compound; symmetry; case; theory; result
AlRu; Pm-3m; random distribution of Ru on the Al sublattice, 2.8 per 100 lattice sites, i.e. 6% of the Al sublattice, ferromagnetic initialization; GGA-PBEsol; "density 8.30 g/cc; ΔV/V_0 vs. the defect-free crystal with equal site count (uncertainty ≥ 0.5 percentage points) 0.4 %"
solid Ca(C5Me5)2(C4H10O) (C4H10O has SMILES CCOCC); -; molecular crystal, space group P212121, 4 formula units per primitive cell, hypothetical packing copied from the Sr analogue, an ordered model of a disordered crystal; rev-vdW-DF2; "density 1.128 g/cc; min(a, b, c) 8.418 angstrom; second-shortest cell length 14.961 angstrom; max(a, b, c) 17.990 angstrom"
Si2Ti; Fddd; random distribution of Rh on the Ti sublattice, 2.9 defects per 100 lattice sites, i.e. 9% of the Ti sublattice; GGA-PBEsol; "density 4.39 g/cc; ΔV/V_0 vs. the defect-free crystal with equal site count (uncertainty ≥ 0.5 percentage points) -0.6 %"
solid Hf(C15H28N3)(NMe2)3 (C15H28N3 has SMILES CN(C)C(=NC1CCCCC1)[N-]C1CCCCC1); -; molecular crystal, space group P21/c, Z = 4 in the primitive cell, hypothetical structure based on the Ti analogue; rev-vdW-DF2; "density 1.498 g/cc; lattice constant along the unique axis 11.126 angstrom"
Si-doped polar orthorhombic Hf0.75Zr0.25O2 (Pca2₁) with Si on 6.25% of cation sites; -; stress-free, Hf23Zr7Si2O64 SQS supercell, one configuration; r2SCAN+rVV10; "density 9.113 g/cc; effective polar phonon wavenumber 290 1/cm"
solid Os(C5H4Br)(C5H5) (C5H4Br has SMILES Brc1ccc[cH-]1); -; molecular crystal, space group P21/m, Z = 2 in the primitive cell, hypothetical structure based on the Ru analogue; rev-vdW-DF2; "density 3.037 g/cc; lattice constant along the unique axis 8.945 angstrom; lowest Γ-point optical phonon wavenumber 35 1/cm"
polar orthorhombic (Pca21) HfO2 with Ba on 6.25% of the cation sites and compensating vacancies on 3.12% of the O sites; -; (111) film at -2% biaxial strain, one quasi-random Hf30Ba2O62 cell; r2SCAN+rVV10; "density 10.426 g/cc; effective polar phonon wavenumber 308 1/cm"
solid Mg2(C9H21Si2)4 (C9H21Si2 has SMILES C[Si](C)(C)C=C[CH-][Si](C)(C)C); -; molecular lattice, space group P21, primitive-cell Z = 2; rev-vdW-DF2; "density 1.018 g/cc; lattice constant along the unique axis 12.737 angstrom"